| compound | system | functional | remark | C_Q(¹⁷O) [MHz] |
|---|---|---|---|---|
| reduced-density amorphous InGaZnO4 (ρ = 4.75 g cm⁻³) | O atom (bonded to 2 In and 1 Ga; 3.85 Å from the defect) at an O vacancy holding one H (charge +1; as H on metal; the missing O was bonded to 2 Ga and 1 Zn; nearest metals Zn at 2.0 Å, Ga at 2.5 Å, Ga at 3.3 Å, In at 3.6 Å and In at 3.7 Å) | HSE06 on r2SCAN geometries | such values missed their lab check; a learned potential made the glass; includes a lasting rearrangement of the glass | 4.79 |